Computed values

Si(100)-(2×1), with one Cl on each dimer atom, one impact of a neutral 5 eV Cl atom, incident along the normal, aimed at a point 0.1 Å from the highest Si atom, on a line that passes 0.75 Å from Cl 1.9 Å above the top and 0.10 Å from Si at the top, slab at 0 K by r2SCAN molecular dynamics (remark: not checked against measurements; one trajectory, not a mean) => relaxed depth of the Cl that stays (below the host's highest atom, negative above it) -2.2 Å, number of the slab's bonds left broken (between the atoms that remain, after relaxing) 1, number of new bonds in the slab (between the atoms that remain, after relaxing) 0.00
monoclinic-phase HfO2(-111) without adsorbates, one impact of a neutral 25 eV Cl atom, incident along the normal, on a line that passes 0.80 Å from O 1.2 Å below the top and 1.59 Å from Hf 1.2 Å below the top, slab at 0 K by r2SCAN molecular dynamics (remark: not checked against measurements; one trajectory, not a mean) => relaxed depth of the Cl that stays (below the host's highest atom, negative above it) -0.300 Å, number of the slab's bonds left broken (between the atoms that remain, after relaxing) 3, number of new bonds in the slab (between the atoms that remain, after relaxing) 2